Q: What does DFT (PBEsol) give for TiGeO₄ (space group Cmmm, no. 65)?
A: The calculated band gap is 1.21 eV.

Q: What does revTPSS give for CoPt₃SiGe₃ (space group Pm, no. 6) (keeping the CoNi₃SiGe₃ lattice)?
A: The calculated band gap is 0.00 eV.

Task: estimate the GW (G0W0@PBE) result for CdZnF₄ (space group Cmmm, no. 65) (pressurized to 9 GPa).
Answer: calculated band gap 6.21 eV

Q: What does DFT (PBE) give for IrRhCo8 (space group P3m1) (-0.75% biaxial strain in the (0001) plane)?
A: The calculated band gap is 0.00 eV.